compound & space group & case & method & remark & Franck–Condon relaxation energy on electron trapping by the 0 charge state [eV] & avg. phonon energy (e⁻ capture at q = 0) [meV] & lower bound on the Huang–Rhys factor S for electron capture in charge state 0 & classical energy barrier to non-radiative electron capture by the defect in charge state 0 [eV] & emission maximum assuming radiative electron capture by a center of charge 0 [eV] & emission bandwidth at 300 K for electron capture by a center of charge 0 [eV] \\
\hline
SrCaTeSe & R3m & $\mathrm{Li_{Sr}}$ & r²SCAN+rVV10 with HSE06 band edges & further charges may be stable & 0.37 & 20 & 18.8 & 1.87 & 1.67 & 0.33 \\